{"formula": "Ir2AlGa", "sg": "P4/mmm", "xc": "LDA", "remark": "doubtful: the cell and its end members may not have kept one structure", "mixing enthalpy with respect to Pm-3m IrGa and Pm-3m IrAl [meV/atom]": 10.55}